DFT results

## 4H-SiC, iridium in an interstitial position, 4H polytype, charge +3, atom: C with 4 Si at 1.92 to 2.02 Å and 1 Ir at 2.21 Å, 2.2 Å from the defect
HSE06 ΔSCF on r²SCAN geometries results
remark: such values missed their lab check
C 1s BE shift referenced to the same crystallographic site in the pristine host: 2.27 eV
ΔE_B(C 1s) relative to the perfect-crystal C site average: 2.30 eV